crystal; space group; theory; remark; bulk over shear modulus; longitudinal sound speed [km/s]; transverse sound speed [km/s]; mean sound speed [km/s]; Debye temperature [K]; minimum lattice thermal conductivity [W/(m K)]; experimental value
C8H10Cd2N4O10S; P-1; r2SCAN+rVV10; -; 2.26; 3.64; 1.92; 2.14; 292; 0.87; -
BaY2F8; C2/m; r²SCAN; -; 2.37; 5.27; 2.74; 3.06; 378; 1.0; Debye temperature = 389 K (calorimetric, from specific heat at 1.5-25 K)
SrLa4Se5; C2/m; r2SCAN+rVV10; metallic, and in good metals electrons carry most of the heat; 1.91; 4.38; 2.43; 2.71; 264; 0.55; -
ordered W0.25Mo0.75Se2; P-6m2; r2SCAN+rVV10; -; 1.42; 3.64; 2.19; 2.42; 263; 0.59; -
Ba4Rh2AuZn; P-6m2; r2SCAN+rVV10; metallic, and in good metals electrons carry most of the heat; 4.55; 2.27; 0.94; 1.06; 94; 0.21; -
ZrZn12; I4/mmm; r²SCAN; metallic, and in good metals electrons carry most of the heat; 1.72; 4.97; 2.85; 3.16; 385; 0.99; -
CuAuZn2; P4/mmm; r²SCAN; metallic, and in good metals electrons carry most of the heat; 3.66; 3.99; 1.79; 2.01; 248; 0.72; -
Pt(SO4)2; C2/m; r2SCAN+rVV10; -; 1.95; 2.91; 1.60; 1.79; 227; 0.62; -
YMg4Pt2; P4_2/mnm; r²SCAN; metallic, and in good metals electrons carry most of the heat; 2.77; 3.95; 1.95; 2.19; 240; 0.59; -
demicheleite-(Cl) (BiSCl); Pnma; r2SCAN+rVV10; -; 2.19; 2.66; 1.42; 1.58; 160; 0.35; -
Sc2NbPd9; P4/mmm; r²SCAN; metallic, and in good metals electrons carry most of the heat; 2.09; 5.33; 2.88; 3.21; 384; 0.99; -
Hf6AuIn; Pm-3; r²SCAN; metallic, and in good metals electrons carry most of the heat; 1.78; 3.92; 2.23; 2.47; 268; 0.62; -
Ti3V4Mo2; C2/m; r²SCAN; metallic, and in good metals electrons carry most of the heat; 2.63; 5.79; 2.91; 3.26; 393; 1.1; -
HoBi2O4Cl; P4/mmm; r²SCAN; -; 1.88; 3.98; 2.22; 2.47; 289; 0.72; -
TaNbMoRh; P4mm; r²SCAN; metallic, and in good metals electrons carry most of the heat; 2.92; 5.35; 2.59; 2.92; 342; 0.91; -
C4H4N2S2; P21/c; r2SCAN+rVV10; -; 2.66; 3.54; 1.77; 1.99; 258; 0.75; -